Relaxed structures from a DFT study of Pd on Ta's site at the 1/2⟨111⟩ 71° mixed dislocation in Ta (Im-3m)

They can include metastable forms and reference structures, such as a clean host or a free molecule. Learned potentials proposed many of the starting structures, and made any amorphous part.

The defect in the dipole's cell (PdTa413), relaxed in PBEsol with the first 222 atoms held:
414
Lattice="30.8487 0 -0.4737 1.2608 27.9065 0.4453 0 0 8.5265" pbc="T T T"
Ta 18.21 3.347 -0.18
Ta 26.488 3.178 -0.105
Ta 22.396 5.496 -0.124
Ta 30.56 5.538 -0.113
Ta 26.447 7.771 -0.126
Ta 18.468 7.927 -0.065
Ta 30.692 1.021 -0.037
Ta 14.782 10.532 0.032
Ta 7.152 10.682 0.148
Ta 10.999 13.112 0.087
Ta 7.092 15.407 0.147
Ta 3.541 8.005 0.234
Ta 10.897 8.396 0.165
Ta 4.018 3.467 0.433
Ta 8.194 5.916 0.442
Ta 8.321 1.388 0.553
Ta 16.731 1.161 0.71
Ta 12.544 3.618 0.685
Ta 20.988 3.244 0.791
Ta 25.112 5.465 0.83
Ta 16.938 5.655 0.817
Ta 29.119 7.811 0.797
Ta 29.246 3.231 0.864
Ta 21.11 7.844 0.857
Ta 17.312 10.373 0.935
Ta 13.34 8.198 1.018
Ta 13.573 13.009 0.996
Ta 13.613 17.757 0.997
Ta 9.647 20.142 1.04
Ta 5.534 22.376 1.026
Ta 13.698 22.417 1.038
Ta 9.606 24.735 1.019
Ta 5.402 26.893 0.951
Ta 6.077 8.172 1.098
Ta 9.707 10.812 1.052
Ta 5.829 12.969 1.112
Ta 9.69 15.467 1.05
Ta 5.74 17.719 1.105
Ta 13.751 26.983 1.077
Ta 2.086 10.318 1.183
Ta 2.459 5.63 1.303
Ta 2.677 1.157 1.415
Ta 6.875 3.611 1.431
Ta 11.108 1.388 1.567
Ta 15.388 3.482 1.689
Ta 11.217 5.923 1.664
Ta 23.741 3.183 1.763
Ta 27.831 5.48 1.782
Ta 19.676 5.563 1.765
Ta 23.771 7.785 1.788
Ta 15.867 8.04 1.885
Ta 8.526 8.387 1.937
Ta 8.203 26.988 1.936
Ta 12.26 10.707 1.957
Ta 8.401 13.1 2.016
Ta 12.291 15.434 1.957
Ta 8.356 17.796 2.011
Ta 12.322 20.127 1.968
Ta 8.263 22.433 1.974
Ta 12.353 24.729 1.994
Ta 4.626 10.489 2.079
Ta 16.543 26.885 2.065
Ta 0.925 7.888 2.187
Ta 1.184 3.33 2.306
Ta 5.258 5.752 2.266
Ta 5.515 1.293 2.397
Ta 9.711 3.66 2.478
Ta 13.907 1.295 2.568
Ta 26.488 3.178 2.737
Ta 18.21 3.347 2.662
Ta 22.396 5.496 2.718
Ta 30.56 5.538 2.73
Ta 14.147 5.773 2.69
Ta 26.447 7.771 2.716
Ta 30.692 1.021 2.806
Ta 18.468 7.927 2.778
Ta 14.782 10.532 2.874
Ta 10.998 13.112 2.929
Ta 10.988 17.809 2.925
Ta 10.982 22.448 2.926
Ta 6.848 24.683 2.892
Ta 10.978 27.022 2.926
Ta 10.897 8.396 3.007
Ta 7.152 10.682 2.99
Ta 7.092 15.407 2.989
Ta 6.974 20.103 2.959
Ta 3.541 8.005 3.076
Ta 4.018 3.467 3.275
Ta 8.194 5.916 3.284
Ta 8.321 1.388 3.396
Ta 12.544 3.618 3.527
Ta 16.731 1.161 3.552
Ta 20.988 3.244 3.633
Ta 29.119 7.81 3.639
Ta 29.246 3.231 3.706
Ta 25.112 5.465 3.672
Ta 16.938 5.655 3.659
Ta 21.11 7.844 3.699
Ta 17.312 10.373 3.777
Ta 13.573 13.009 3.838
Ta 13.613 17.757 3.839
Ta 5.402 26.893 3.793
Ta 6.078 8.172 3.94
Ta 13.341 8.199 3.86
Ta 9.707 10.812 3.894
Ta 9.69 15.466 3.893
Ta 5.74 17.719 3.947
Ta 9.647 20.142 3.882
Ta 5.534 22.376 3.869
Ta 13.698 22.417 3.88
Ta 9.606 24.735 3.861
Ta 13.751 26.983 3.919
Ta 2.086 10.318 4.026
Ta 5.829 12.969 3.954
Ta 2.459 5.63 4.145
Ta 2.677 1.157 4.257
Ta 6.875 3.611 4.273
Ta 11.108 1.388 4.409
Ta 15.388 3.482 4.531
Ta 11.216 5.923 4.506
Ta 23.74 3.183 4.605
Ta 27.831 5.48 4.624
Ta 19.676 5.563 4.607
Ta 23.771 7.785 4.63
Ta 15.867 8.04 4.727
Ta 8.527 8.387 4.779
Ta 12.26 10.707 4.799
Ta 12.291 15.434 4.799
Ta 12.322 20.127 4.81
Ta 8.263 22.433 4.816
Ta 12.353 24.729 4.836
Ta 8.203 26.988 4.778
Ta 4.626 10.489 4.921
Ta 8.401 13.1 4.858
Ta 8.356 17.796 4.853
Ta 16.543 26.885 4.907
Ta 0.925 7.888 5.029
Ta 1.184 3.33 5.148
Ta 5.258 5.752 5.108
Ta 5.515 1.293 5.239
Ta 9.711 3.66 5.32
Ta 13.907 1.295 5.41
Ta 18.21 3.347 5.504
Ta 14.147 5.773 5.532
Ta 30.692 1.021 5.648
Ta 26.488 3.178 5.58
Ta 22.396 5.496 5.561
Ta 30.56 5.538 5.572
Ta 26.447 7.771 5.558
Ta 18.468 7.927 5.62
Ta 14.782 10.532 5.716
Ta 6.848 24.683 5.734
Ta 10.897 8.396 5.849
Ta 7.152 10.682 5.833
Ta 10.999 13.113 5.771
Ta 7.092 15.407 5.831
Ta 10.988 17.809 5.767
Ta 6.974 20.103 5.801
Ta 10.982 22.448 5.768
Ta 10.978 27.022 5.768
Ta 3.541 8.005 5.918
Ta 4.018 3.467 6.117
Ta 8.194 5.916 6.127
Ta 8.321 1.388 6.238
Ta 16.731 1.161 6.394
Ta 12.544 3.618 6.369
Ta 20.988 3.244 6.476
Ta 29.246 3.231 6.548
Ta 25.112 5.465 6.514
Ta 16.938 5.655 6.501
Ta 21.11 7.843 6.541
Ta 29.119 7.811 6.482
Ta 17.312 10.373 6.619
Ta 5.402 26.893 6.635
Ta 13.341 8.198 6.702
Ta 9.707 10.812 6.736
Ta 13.573 13.009 6.68
Ta 9.69 15.467 6.735
Ta 13.613 17.757 6.681
Ta 9.647 20.142 6.724
Ta 5.534 22.376 6.711
Ta 13.698 22.417 6.722
Ta 9.606 24.735 6.703
Ta 6.077 8.172 6.782
Ta 5.829 12.969 6.796
Ta 5.74 17.719 6.789
Ta 13.751 26.983 6.761
Ta 2.086 10.318 6.868
Ta 2.459 5.63 6.987
Ta 2.677 1.157 7.099
Ta 6.875 3.611 7.115
Ta 11.108 1.388 7.251
Ta 11.217 5.923 7.347
Ta 23.741 3.183 7.447
Ta 15.388 3.482 7.373
Ta 19.676 5.563 7.45
Ta 27.831 5.48 7.467
Ta 23.771 7.785 7.473
Ta 15.867 8.04 7.57
Ta 8.527 8.387 7.621
Ta 12.26 10.707 7.641
Ta 12.291 15.434 7.642
Ta 8.203 26.988 7.62
Ta 8.401 13.1 7.7
Ta 8.356 17.796 7.695
Ta 12.322 20.127 7.653
Ta 8.263 22.433 7.659
Ta 12.353 24.729 7.678
Ta 16.543 26.885 7.75
Ta 4.626 10.49 7.763
Ta 0.925 7.888 7.871
Ta 1.184 3.33 7.99
Ta 5.258 5.752 7.95
Ta 5.515 1.293 8.081
Ta 9.712 3.66 8.162
Ta 13.907 1.295 8.252
Ta 14.147 5.772 8.374
Ta 10.988 17.809 8.61
Ta 6.974 20.103 8.643
Ta 10.982 22.448 8.611
Ta 6.848 24.683 8.577
Ta 10.978 27.022 8.611
Ta 22.344 0.922 -0.16
Ta 30.353 10.197 -0.192
Ta 30.26 14.958 -0.201
Ta 22.482 10.156 -0.082
Ta 26.404 12.45 -0.138
Ta 22.521 14.903 -0.076
Ta 18.661 12.715 -0.025
Ta 14.873 15.331 0.028
Ta 19.145 22.261 0.096
Ta 3.278 12.803 0.208
Ta 23.578 24.254 0.237
Ta 19.371 26.746 0.205
Ta 27.764 26.515 0.37
Ta 27.995 22.03 0.491
Ta 25.114 0.885 0.833
Ta 25.106 10.105 0.831
Ta 29.002 12.517 0.768
Ta 25.097 14.8 0.827
Ta 28.91 17.271 0.761
Pd 25.137 19.366 0.786
Ta 21.219 12.582 0.886
Ta 17.433 15.201 0.94
Ta 21.322 17.39 0.884
Ta 17.617 19.989 0.977
Ta 1.24 24.454 0.959
Ta 1.699 19.914 1.146
Ta 21.958 22.122 1.064
Ta 17.889 24.565 1.094
Ta 1.956 15.123 1.179
Ta 22.199 26.601 1.188
Ta 26.378 24.218 1.298
Ta 30.579 26.624 1.364
Ta 30.867 22.17 1.5
Ta 19.554 1.023 1.692
Ta 27.736 10.121 1.744
Ta 27.689 14.829 1.733
Ta 31.452 17.441 1.673
Ta 27.888 0.924 1.823
Ta 19.88 10.25 1.844
Ta 23.803 12.478 1.799
Ta 23.833 17.188 1.81
Ta 27.496 19.58 1.783
Ta 16.119 12.862 1.907
Ta 19.97 15.052 1.85
Ta 16.213 17.663 1.911
Ta 20.226 19.871 1.866
Ta 4.066 24.587 1.926
Ta 4.32 20.023 2.041
Ta 16.416 22.352 1.991
Ta 0.726 12.645 2.147
Ta 4.513 15.279 2.082
Ta 24.875 21.942 2.088
Ta 20.716 24.421 2.074
Ta 24.988 26.512 2.192
Ta 29.229 24.306 2.334
Ta 30.256 14.962 2.641
Ta 29.984 19.763 2.641
Ta 22.344 0.923 2.681
Ta 30.352 10.2 2.651
Ta 26.405 12.452 2.705
Ta 26.401 17.103 2.701
Ta 22.744 19.711 2.714
Ta 22.48 10.154 2.76
Ta 18.659 12.712 2.816
Ta 22.514 14.893 2.764
Ta 18.781 17.541 2.82
Ta 2.572 26.761 2.817
Ta 14.874 15.332 2.87
Ta 14.984 20.07 2.898
Ta 2.793 22.284 2.928
Ta 19.154 22.257 2.94
Ta 3.149 17.598 3.043
Ta 15.106 24.669 2.965
Ta 19.37 26.748 3.047
Ta 3.278 12.802 3.051
Ta 23.568 24.27 3.081
Ta 27.765 26.519 3.21
Ta 27.939 21.999 3.326
Ta 29.002 12.516 3.608
Ta 28.928 17.261 3.602
Ta 25.17 19.479 3.602
Ta 25.114 0.886 3.675
Ta 25.106 10.105 3.673
Ta 21.217 12.581 3.731
Ta 25.088 14.803 3.668
Ta 21.31 17.381 3.725
Ta 17.433 15.199 3.782
Ta 17.626 19.987 3.818
Ta 1.24 24.456 3.801
Ta 21.957 22.121 3.906
Ta 17.889 24.566 3.936
Ta 1.955 15.122 4.02
Ta 1.69 19.912 3.983
Ta 22.194 26.605 4.031
Ta 26.383 24.235 4.135
Ta 30.574 26.62 4.206
Ta 30.857 22.17 4.34
Ta 19.554 1.025 4.534
Ta 31.456 17.434 4.516
Ta 27.737 10.119 4.586
Ta 23.803 12.477 4.64
Ta 27.693 14.821 4.584
Ta 23.828 17.194 4.646
Ta 27.887 0.924 4.666
Ta 19.879 10.249 4.686
Ta 16.119 12.861 4.749
Ta 19.97 15.055 4.693
Ta 27.537 19.546 4.654
Ta 20.214 19.871 4.715
Ta 16.209 17.663 4.753
Ta 16.416 22.352 4.832
Ta 4.065 24.586 4.769
Ta 4.512 15.279 4.924
Ta 4.314 20.024 4.882
Ta 20.716 24.421 4.915
Ta 0.728 12.642 4.988
Ta 24.898 21.967 4.951
Ta 24.985 26.514 5.036
Ta 29.225 24.299 5.174
Ta 22.344 0.925 5.525
Ta 30.353 10.198 5.493
Ta 26.404 12.45 5.547
Ta 30.259 14.96 5.484
Ta 26.377 17.118 5.544
Ta 30.005 19.756 5.489
Ta 22.482 10.154 5.602
Ta 22.512 14.894 5.6
Ta 22.759 19.703 5.582
Ta 18.659 12.713 5.66
Ta 14.874 15.331 5.712
Ta 18.775 17.538 5.66
Ta 14.983 20.07 5.74
Ta 2.57 26.758 5.658
Ta 2.794 22.284 5.77
Ta 19.153 22.258 5.779
Ta 15.106 24.669 5.807
Ta 3.279 12.802 5.893
Ta 3.153 17.597 5.887
Ta 23.557 24.277 5.921
Ta 19.371 26.748 5.89
Ta 27.768 26.517 6.054
Ta 27.936 21.99 6.179
Ta 29.002 12.515 6.449
Ta 28.923 17.255 6.448
Ta 25.114 0.884 6.518
Ta 25.107 10.104 6.516
Ta 25.103 14.802 6.515
Ta 25.171 19.484 6.463
Ta 21.218 12.579 6.572
Ta 17.433 15.2 6.625
Ta 21.307 17.389 6.576
Ta 1.237 24.451 6.643
Ta 17.622 19.987 6.66
Ta 1.696 19.91 6.832
Ta 21.953 22.123 6.752
Ta 17.887 24.566 6.777
Ta 1.956 15.121 6.863
Ta 22.198 26.604 6.874
Ta 26.377 24.223 6.975
Ta 30.579 26.624 7.047
Ta 30.858 22.164 7.179
Ta 19.555 1.022 7.377
Ta 27.739 10.119 7.429
Ta 27.698 14.815 7.422
Ta 31.45 17.438 7.358
Ta 27.887 0.922 7.508
Ta 19.88 10.251 7.528
Ta 23.802 12.477 7.483
Ta 19.973 15.055 7.535
Ta 23.814 17.178 7.473
Ta 27.523 19.55 7.515
Ta 16.119 12.861 7.591
Ta 16.212 17.663 7.596
Ta 20.214 19.876 7.556
Ta 4.066 24.587 7.611
Ta 4.317 20.023 7.724
Ta 16.416 22.351 7.675
Ta 0.728 12.642 7.832
Ta 4.512 15.279 7.766
Ta 24.918 21.946 7.808
Ta 20.717 24.419 7.756
Ta 24.986 26.507 7.88
Ta 29.234 24.304 8.015
Ta 29.985 19.759 8.333
Ta 26.376 17.101 8.376
Ta 22.747 19.707 8.423
Ta 18.776 17.541 8.504
Ta 2.571 26.759 8.5
Ta 14.98 20.069 8.581
Ta 2.795 22.285 8.611
Ta 15.106 24.669 8.649
Ta 3.15 17.598 8.729

The defect in the dipole's cell (PdTa413), relaxed in PBEsol with the first 219 atoms held:
414
Lattice="30.8487 0 -0.4737 1.2608 27.9065 0.4453 0 0 8.5265" pbc="T T T"
Ta 18.21 3.347 -0.18
Ta 30.353 10.195 -0.191
Ta 26.488 3.178 -0.105
Ta 22.396 5.496 -0.124
Ta 30.56 5.538 -0.113
Ta 26.447 7.771 -0.126
Ta 18.468 7.927 -0.065
Ta 30.692 1.021 -0.037
Ta 14.782 10.532 0.032
Ta 7.152 10.682 0.148
Ta 10.999 13.112 0.087
Ta 7.092 15.407 0.147
Ta 3.541 8.005 0.234
Ta 10.897 8.396 0.165
Ta 3.28 12.8 0.208
Ta 4.018 3.467 0.433
Ta 8.194 5.916 0.442
Ta 8.321 1.388 0.553
Ta 12.544 3.618 0.685
Ta 20.988 3.244 0.791
Ta 25.112 5.465 0.83
Ta 16.938 5.655 0.817
Ta 29.119 7.811 0.797
Ta 29.246 3.231 0.864
Ta 21.11 7.844 0.857
Ta 13.34 8.198 1.018
Ta 9.647 20.142 1.04
Ta 5.534 22.376 1.026
Ta 9.606 24.735 1.019
Ta 5.402 26.893 0.951
Ta 6.077 8.172 1.098
Ta 9.707 10.812 1.052
Ta 5.829 12.969 1.112
Ta 9.69 15.467 1.05
Ta 5.74 17.719 1.105
Ta 13.751 26.983 1.077
Ta 2.086 10.318 1.183
Ta 2.459 5.63 1.303
Ta 2.677 1.157 1.415
Ta 6.875 3.611 1.431
Ta 11.108 1.388 1.567
Ta 15.388 3.482 1.689
Ta 11.217 5.923 1.664
Ta 23.741 3.183 1.763
Ta 27.831 5.48 1.782
Ta 19.676 5.563 1.765
Ta 23.771 7.785 1.788
Ta 15.867 8.04 1.885
Ta 8.526 8.387 1.937
Ta 4.061 24.584 1.924
Ta 8.203 26.988 1.936
Ta 12.26 10.707 1.957
Ta 8.401 13.1 2.016
Ta 8.356 17.796 2.011
Ta 4.319 20.026 2.043
Ta 8.263 22.433 1.974
Ta 12.353 24.729 1.994
Ta 4.626 10.489 2.079
Ta 4.515 15.278 2.082
Ta 0.925 7.888 2.187
Ta 1.184 3.33 2.306
Ta 5.258 5.752 2.266
Ta 5.515 1.293 2.397
Ta 9.711 3.66 2.478
Ta 13.907 1.295 2.568
Ta 26.488 3.178 2.737
Ta 18.21 3.347 2.662
Ta 22.396 5.496 2.718
Ta 30.56 5.538 2.73
Ta 14.147 5.773 2.69
Ta 26.447 7.771 2.716
Ta 30.353 10.195 2.651
Ta 30.692 1.021 2.806
Ta 18.468 7.927 2.778
Ta 2.568 26.757 2.815
Ta 14.782 10.532 2.874
Ta 10.998 13.112 2.929
Ta 10.988 17.809 2.925
Ta 10.982 22.448 2.926
Ta 6.848 24.683 2.892
Ta 10.978 27.022 2.926
Ta 10.897 8.396 3.007
Ta 7.152 10.682 2.99
Ta 7.092 15.407 2.989
Ta 3.157 17.596 3.046
Ta 6.974 20.103 2.959
Ta 3.541 8.005 3.076
Ta 3.28 12.8 3.051
Ta 4.018 3.467 3.275
Ta 8.194 5.916 3.284
Ta 8.321 1.388 3.396
Ta 12.544 3.618 3.527
Ta 20.988 3.244 3.633
Ta 29.119 7.81 3.639
Ta 29.246 3.231 3.706
Ta 25.112 5.465 3.672
Ta 16.938 5.655 3.659
Ta 21.11 7.844 3.699
Ta 5.402 26.893 3.793
Ta 6.078 8.172 3.94
Ta 13.341 8.199 3.86
Ta 9.707 10.812 3.894
Ta 9.69 15.466 3.893
Ta 5.74 17.719 3.947
Ta 9.647 20.142 3.882
Ta 5.534 22.376 3.869
Ta 9.606 24.735 3.861
Ta 13.751 26.983 3.919
Ta 2.086 10.318 4.026
Ta 5.829 12.969 3.954
Ta 2.459 5.63 4.145
Ta 2.677 1.157 4.257
Ta 6.875 3.611 4.273
Ta 11.108 1.388 4.409
Ta 15.388 3.482 4.531
Ta 11.216 5.923 4.506
Ta 23.74 3.183 4.605
Ta 27.831 5.48 4.624
Ta 19.676 5.563 4.607
Ta 23.771 7.785 4.63
Ta 15.867 8.04 4.727
Ta 8.527 8.387 4.779
Ta 12.26 10.707 4.799
Ta 8.263 22.433 4.816
Ta 4.061 24.584 4.767
Ta 12.353 24.729 4.836
Ta 8.203 26.988 4.778
Ta 4.626 10.489 4.921
Ta 8.401 13.1 4.858
Ta 4.515 15.278 4.924
Ta 8.356 17.796 4.853
Ta 4.319 20.026 4.885
Ta 0.925 7.888 5.029
Ta 1.184 3.33 5.148
Ta 5.258 5.752 5.108
Ta 5.515 1.293 5.239
Ta 9.711 3.66 5.32
Ta 13.907 1.295 5.41
Ta 18.21 3.347 5.504
Ta 14.147 5.773 5.532
Ta 30.353 10.195 5.493
Ta 30.692 1.021 5.648
Ta 26.488 3.178 5.58
Ta 22.396 5.496 5.561
Ta 30.56 5.538 5.572
Ta 26.447 7.771 5.558
Ta 18.468 7.927 5.62
Ta 14.782 10.532 5.716
Ta 6.848 24.683 5.734
Ta 2.568 26.757 5.657
Ta 10.897 8.396 5.849
Ta 7.152 10.682 5.833
Ta 10.999 13.113 5.771
Ta 7.092 15.407 5.831
Ta 10.988 17.809 5.767
Ta 6.974 20.103 5.801
Ta 10.982 22.448 5.768
Ta 10.978 27.022 5.768
Ta 3.541 8.005 5.918
Ta 3.28 12.8 5.893
Ta 3.157 17.596 5.889
Ta 4.018 3.467 6.117
Ta 8.194 5.916 6.127
Ta 8.321 1.388 6.238
Ta 12.544 3.618 6.369
Ta 20.988 3.244 6.476
Ta 29.246 3.231 6.548
Ta 25.112 5.465 6.514
Ta 16.938 5.655 6.501
Ta 21.11 7.843 6.541
Ta 29.119 7.811 6.482
Ta 5.402 26.893 6.635
Ta 13.341 8.198 6.702
Ta 9.707 10.812 6.736
Ta 9.69 15.467 6.735
Ta 9.647 20.142 6.724
Ta 5.534 22.376 6.711
Ta 9.606 24.735 6.703
Ta 6.077 8.172 6.782
Ta 5.829 12.969 6.796
Ta 5.74 17.719 6.789
Ta 13.751 26.983 6.761
Ta 2.086 10.318 6.868
Ta 2.459 5.63 6.987
Ta 2.677 1.157 7.099
Ta 6.875 3.611 7.115
Ta 11.108 1.388 7.251
Ta 11.217 5.923 7.347
Ta 23.741 3.183 7.447
Ta 15.388 3.482 7.373
Ta 19.676 5.563 7.45
Ta 27.831 5.48 7.467
Ta 23.771 7.785 7.473
Ta 15.867 8.04 7.57
Ta 8.527 8.387 7.621
Ta 12.26 10.707 7.641
Ta 4.061 24.584 7.609
Ta 8.203 26.988 7.62
Ta 8.401 13.1 7.7
Ta 8.356 17.796 7.695
Ta 4.319 20.026 7.727
Ta 8.263 22.433 7.659
Ta 12.353 24.729 7.678
Ta 4.626 10.49 7.763
Ta 4.515 15.278 7.767
Ta 0.925 7.888 7.871
Ta 1.184 3.33 7.99
Ta 5.258 5.752 7.95
Ta 5.515 1.293 8.081
Ta 9.712 3.66 8.162
Ta 13.907 1.295 8.252
Ta 14.147 5.772 8.374
Ta 2.568 26.757 8.5
Ta 10.988 17.809 8.61
Ta 6.974 20.103 8.643
Ta 10.982 22.448 8.611
Ta 6.848 24.683 8.577
Ta 10.978 27.022 8.611
Ta 3.157 17.596 8.731
Ta 22.342 0.924 -0.155
Ta 30.256 14.956 -0.196
Ta 22.482 10.153 -0.087
Ta 26.405 12.454 -0.137
Ta 22.516 14.888 -0.095
Ta 18.658 12.712 -0.033
Ta 19.194 22.231 0.087
Ta 19.381 26.731 0.207
Ta 23.559 24.272 0.275
Ta 27.778 26.533 0.375
Ta 27.942 22.015 0.509
Ta 16.736 1.156 0.71
Ta 25.114 0.894 0.836
Ta 25.106 10.105 0.83
Ta 29.001 12.516 0.768
Ta 25.096 14.809 0.817
Ta 28.921 17.252 0.77
Ta 25.062 19.56 0.782
Ta 17.312 10.371 0.934
Ta 21.219 12.573 0.879
Ta 17.423 15.197 0.931
Ta 21.303 17.354 0.87
Ta 13.572 13.01 0.995
Ta 13.61 17.76 0.992
Ta 17.627 19.983 0.955
Ta 13.701 22.421 1.035
Ta 1.238 24.449 0.962
Ta 22.045 22.056 1.056
Ta 17.911 24.551 1.095
Ta 1.96 15.118 1.181
Ta 1.697 19.908 1.152
Ta 22.193 26.602 1.201
Ta 26.41 24.27 1.308
Ta 30.587 26.627 1.366
Ta 30.848 22.16 1.501
Ta 19.553 1.024 1.694
Ta 27.736 10.122 1.745
Ta 27.687 14.831 1.739
Ta 31.453 17.435 1.679
Ta 27.891 0.928 1.825
Ta 19.879 10.247 1.841
Ta 23.805 12.479 1.793
Ta 19.964 15.038 1.838
Ta 23.834 17.189 1.785
Ta 27.501 19.56 1.818
Ta 20.205 19.853 1.827
Ta 16.116 12.859 1.902
Ta 16.209 17.665 1.901
Ta 12.289 15.434 1.955
Ta 12.324 20.13 1.965
Ta 16.43 22.351 1.984
Ta 0.727 12.641 2.149
Ta 20.745 24.398 2.078
Ta 16.555 26.88 2.066
Ta 25.037 22.015 2.187
Ta 24.985 26.526 2.211
Ta 29.244 24.316 2.345
Ta 30.256 14.956 2.645
Ta 22.342 0.928 2.688
Ta 26.406 12.455 2.703
Ta 22.513 14.899 2.746
Ta 26.371 17.135 2.697
Ta 22.721 19.671 2.689
Ta 29.979 19.75 2.651
Ta 22.482 10.155 2.755
Ta 18.657 12.711 2.811
Ta 18.775 17.534 2.802
Ta 14.872 15.333 2.866
Ta 14.986 20.075 2.89
Ta 19.186 22.239 2.924
Ta 2.789 22.28 2.93
Ta 15.119 24.667 2.963
Ta 19.378 26.737 3.048
Ta 23.563 24.289 3.108
Ta 27.777 26.534 3.219
Ta 27.954 22.019 3.352
Ta 16.736 1.157 3.551
Ta 29.002 12.514 3.609
Ta 28.927 17.247 3.612
Ta 25.144 19.524 3.625
Ta 25.113 0.894 3.679
Ta 25.107 10.105 3.671
Ta 21.22 12.576 3.72
Ta 25.097 14.805 3.668
Ta 21.3 17.364 3.708
Ta 17.312 10.371 3.776
Ta 13.571 13.009 3.837
Ta 17.427 15.201 3.773
Ta 13.607 17.76 3.833
Ta 17.615 19.987 3.803
Ta 1.236 24.449 3.804
Ta 21.99 22.108 3.916
Ta 13.699 22.422 3.876
Ta 17.909 24.554 3.934
Ta 1.959 15.119 4.023
Ta 1.69 19.909 3.992
Ta 22.192 26.605 4.041
Ta 26.396 24.257 4.153
Ta 30.585 26.625 4.209
Ta 30.844 22.162 4.342
Ta 19.553 1.023 4.538
Ta 31.458 17.434 4.521
Ta 27.738 10.12 4.587
Ta 23.804 12.478 4.635
Ta 27.689 14.83 4.581
Ta 23.818 17.202 4.629
Ta 27.889 0.927 4.667
Ta 19.88 10.247 4.682
Ta 16.116 12.86 4.745
Ta 19.962 15.036 4.676
Ta 16.203 17.663 4.742
Ta 27.539 19.548 4.666
Ta 20.226 19.85 4.689
Ta 12.289 15.434 4.797
Ta 12.321 20.13 4.807
Ta 16.423 22.355 4.825
Ta 20.723 24.415 4.916
Ta 16.554 26.881 4.909
Ta 0.727 12.641 4.991
Ta 24.907 21.98 5.011
Ta 24.979 26.519 5.052
Ta 29.233 24.308 5.188
Ta 22.342 0.925 5.53
Ta 26.404 12.455 5.544
Ta 30.256 14.956 5.489
Ta 26.371 17.123 5.544
Ta 22.728 19.672 5.544
Ta 29.993 19.751 5.5
Ta 22.483 10.153 5.598
Ta 22.521 14.894 5.594
Ta 18.657 12.708 5.653
Ta 14.87 15.333 5.707
Ta 18.768 17.538 5.653
Ta 14.978 20.075 5.73
Ta 19.173 22.238 5.773
Ta 2.788 22.28 5.771
Ta 15.115 24.669 5.806
Ta 19.374 26.74 5.891
Ta 23.546 24.269 5.952
Ta 27.77 26.527 6.058
Ta 27.914 22.005 6.197
Ta 16.736 1.155 6.394
Ta 25.113 0.891 6.521
Ta 25.108 10.104 6.514
Ta 29.001 12.514 6.453
Ta 25.102 14.797 6.507
Ta 21.288 17.345 6.537
Ta 28.922 17.251 6.457
Ta 25.145 19.507 6.473
Ta 17.312 10.372 6.617
Ta 21.217 12.571 6.563
Ta 17.425 15.198 6.615
Ta 17.6 19.985 6.642
Ta 1.235 24.448 6.646
Ta 13.572 13.008 6.679
Ta 13.608 17.76 6.677
Ta 13.7 22.42 6.719
Ta 1.695 19.907 6.836
Ta 21.963 22.087 6.753
Ta 17.909 24.551 6.778
Ta 1.959 15.119 6.865
Ta 22.187 26.599 6.884
Ta 26.397 24.254 6.993
Ta 30.582 26.623 7.05
Ta 30.844 22.163 7.185
Ta 19.553 1.019 7.38
Ta 27.738 10.12 7.429
Ta 27.69 14.828 7.425
Ta 31.453 17.433 7.364
Ta 27.89 0.927 7.509
Ta 19.88 10.247 7.525
Ta 23.803 12.476 7.477
Ta 19.968 15.045 7.524
Ta 23.821 17.158 7.455
Ta 27.509 19.547 7.53
Ta 20.17 19.846 7.516
Ta 16.117 12.861 7.588
Ta 12.288 15.434 7.639
Ta 16.201 17.663 7.587
Ta 12.318 20.13 7.649
Ta 16.418 22.355 7.669
Ta 0.726 12.641 7.833
Ta 24.931 22.001 7.85
Ta 20.743 24.388 7.765
Ta 16.555 26.878 7.752
Ta 24.981 26.515 7.892
Ta 29.238 24.311 8.029
Pd 22.664 19.565 8.336
Ta 29.989 19.752 8.34
Ta 26.353 17.138 8.388
Ta 14.87 15.334 8.55
Ta 18.78 17.535 8.488
Ta 14.977 20.076 8.576
Ta 2.788 22.28 8.613
Ta 15.116 24.667 8.648
